Formula; Method; Remark; Reaction energy at infinite separation of the adsorbed species [eV]
the reaction CHNH* → CNH* + H* on Ru(0001); optB88-vdW//rev-vdW-DF2; not checked against measurements; 0.09